Ca2In4O7N (P1) (well-separated dopants) was studied in SOGGA11 (remark: doubtful: it includes the strain energy of another functional's geometry), where its defect pairing energy (negative when pairing is favourable) equals -0.026 eV.
Y9AgPd5Cu3 (Cm) (two solute atoms near each other) was studied in PET-OMAD-S (machine-learned potential) (remark: doubtful: the cells may differ in a second way, such as a distortion that only some of them made, so their differences needn't come from the stated change), where its defect pairing energy (negative when pairing is favourable) equals -0.025 eV.
Within SCAN+rVV10, Hf5CdSi4 (P1) (two solute atoms near each other) (remark: doubtful: it includes the strain energy of another functional's geometry) is found to have a defect pairing energy (negative when pairing is favourable) of 1.495 eV.
Within MACE-MPA-0 (machine-learned potential), BaSr5TiO8 (P1) (two solute atoms near each other) is found to have a defect pairing energy (negative when pairing is favourable) of -0.112 eV.
Within HSEsol, Mg8O2AsS5 (Cc) (intermediate pair configuration) (remark: doubtful: it includes the strain energy of another functional's geometry) is found to have a defect pairing energy (negative when pairing is favourable) of -0.127 eV.
Within TM, Hg2Zn6SeS7 (Pm) (far pair) (remark: doubtful: it includes the strain energy of another functional's geometry) is found to have a defect pairing energy (negative when pairing is favourable) of -0.004 eV.
Re3Cl8F (Cm) (far pair) was studied in r2SCAN+rVV10 (remark: doubtful: the reference from which the result counts may be unsound), where its defect pairing energy (negative when pairing is favourable) equals -0.379 eV.
Mg5SbZn3S9 (P1) (intermediate pair configuration) was studied in r2SCAN (remark: doubtful: the cell, or its vacuum, may be too small for this result), where its defect pairing energy (negative when pairing is favourable) equals -0.183 eV.
Hf7NbRh2Zn2 (I4/mmm) (well-separated dopants) was studied in PET-OMAD-S (machine-learned potential), where its defect pairing energy (negative when pairing is favourable) equals -0.011 eV.
Ga7HgP4As4 (P1) (well-separated dopants) was studied in MS1 (remark: doubtful: it includes the strain energy of another functional's geometry), where its defect pairing energy (negative when pairing is favourable) equals -1.274 eV.
Within MACE-MPA-0+D3(BJ) (machine-learned potential), Be25As2Te27 (Imm2) (intermediate pair configuration) is found to have a defect pairing energy (negative when pairing is favourable) of 0.179 eV.
Within PBEsol, Ga2Al4P5Se (Cm) (two solute atoms near each other) is found to have a defect pairing energy (negative when pairing is favourable) of 0.149 eV.
Mg2Cr2Fe4B7C (C2/m) (well-separated dopants) was studied in SevenNet-l3i5 (machine-learned potential), where its defect pairing energy (negative when pairing is favourable) equals -0.198 eV.
ScAg5O9 (P1) (middle pair) was studied in PBEsol, where its defect pairing energy (negative when pairing is favourable) equals -0.066 eV.
Within vdW-DF2, Ti6Zn5CoN2 (Cm) (two solute atoms near each other) (remark: doubtful: it includes the strain energy of another functional's geometry) is found to have a defect pairing energy (negative when pairing is favourable) of -0.272 eV.
Cs3Li3Fe3AsS5 (P1) (intermediate pair configuration) was studied in r2SCAN+rVV10 (remark: doubtful: it includes the strain energy of another functional's geometry), where its defect pairing energy (negative when pairing is favourable) equals -0.003 eV.
Sr4Pd6Cu2SnSb7 (Cm) (intermediate pair configuration) was studied in HSE06 (remark: doubtful: it includes the strain energy of another functional's geometry), where its defect pairing energy (negative when pairing is favourable) equals -0.448 eV.
Ti7FeIn4N4 (P-6m2) (well-separated dopants) was studied in PET-OMat-S (machine-learned potential), where its defect pairing energy (negative when pairing is favourable) equals 0.009 eV.
Within LDA, Mg2Zn5CdSe8 (P-42m) (middle pair) (remark: doubtful: it includes the strain energy of another functional's geometry) is found to have a defect pairing energy (negative when pairing is favourable) of -0.045 eV.
Within r2SCAN, Cd7BiSe8 (P-4m2) (well-separated dopants) (remark: doubtful: the cell, or its vacuum, may be too small for this result) is found to have a defect pairing energy (negative when pairing is favourable) of 0.129 eV.
Within LDA, As14In2Te19 (P1) (two solute atoms near each other) (remark: doubtful: it includes the strain energy of another functional's geometry) is found to have a defect pairing energy (negative when pairing is favourable) of -0.178 eV.
Within LDA, Ag2Cd4Tl2S7Cl (Cm) (two solute atoms near each other) (remark: doubtful: it includes the strain energy of another functional's geometry) is found to have a defect pairing energy (negative when pairing is favourable) of -0.568 eV.
CoSi31 (P1) (intermediate pair configuration) was studied in PET-OMat-S (machine-learned potential) (remark: doubtful: a label or description may not fit the structure that was computed), where its defect pairing energy (negative when pairing is favourable) equals 0.197 eV.
Within HISS, Zr8Zn7Cu (Cmmm) (middle pair) (remark: doubtful: it includes the strain energy of another functional's geometry) is found to have a defect pairing energy (negative when pairing is favourable) of 0.071 eV.